DFT results

DD-PBE0 on HSE06 geometries predicts that the complex formed by H in an interstitial position and a W atom occupying a Hf lattice site in ordered Hf0.5Zr0.5O2 [No. 7] (polar orthorhombic phase, Hf and Zr in alternate (001) planes, charge +1, spin 1, about C1 symmetry, nucleus: Zr with 7 O at 2.03 to 2.27 Å, 3.37 Å from the atom with the most spin) (remark: hardly checked against measurements for such a metal; the isotropic part lacks core polarization) has an axial ⁹¹Zr hyperfine coupling b (A∥ = a + 2b) of -0.35 MHz.
r2SCAN on HSE06 geometries gives a Ga atom occupying a Zr lattice site in monoclinic ZrO2 [No. 14] (charge +2, spin 3/2, about C1 symmetry, nucleus: Zr with 7 O at 2.02 to 2.29 Å, 2.29 Å from the atom with the most spin) (remark: a lower, rearranged state exists; the isotropic part lacks core polarization; in a test radical the isotropic part was over 25% off the all-electron value) an axial ⁹¹Zr hyperfine coupling b (A∥ = a + 2b) of -0.32 MHz.